First-principles data

At the HSE level, Dy₃Cu₃Sb₄ (I4̄3d) (remark: 4f levels left out) shows a calculated min. direct gap of 0.67 eV, a calculated electronic band gap Eg with SOC included of 0.50 eV and a calculated lowest direct bandgap including spin-orbit interaction of 0.59 eV.
According to r²SCAN, Ho₉CSb₅O₄ (P4/n) has a cell volume per atom of 23 Å^3/atom.